Calculated properties

1. rhombohedral AlB₃N₃As (space group #160): LAK (remark: doubtful: it includes the strain energy of another functional's geometry) E_form -0.45 eV/atom
2. Ca2NiRh (space group Immm): HISS average volume per atom 19.7 A^3/atom